First-principles data

A Cl atom (in Cl3GeH2HfO3; bonded to Hf; accepting an H bond from O; one of 3 alike) of the adsorbed product of the step Ge-O-H* + HfCl4 → Ge-O-HfCl3* + HCl (earlier: GeCl4 binds at O-H and loses Cl as HCl, then H2O replaces the grafted group's Cl with OH, releasing HCl (three times)) on α-cristobalite SiO2(101) with 4.9 single silanols per nm² (coverage 0.61 per nm²) was studied in r²SCAN+rVV10 (remark: the product may have lower forms), where its internuclear distance of the chlorine-hafnium bond equals 2.42 angstrom, its H···A distance as acceptor A in O–H···A equals 2.20 angstrom and its z − z(top heavy atom of the adsorbate-free surface) equals 1.2 angstrom.